WC run on Cd2CaCs2S4 (C2/m) finished: energy of formation = -1.3 eV/atom
RPA@r²SCAN run on ZrSi2O6 (P-31m) finished: energy of formation = -3.2 eV/atom
WC run on Zn3SrBaO5 (Amm2) (remark: doubtful: it includes the strain energy of another functional's geometry) finished: energy of formation = -1.8 eV/atom
hybrid DFT (HSE06) run on Cd6BeSeTe6 (R3m) finished: energy of formation = -0.5 eV/atom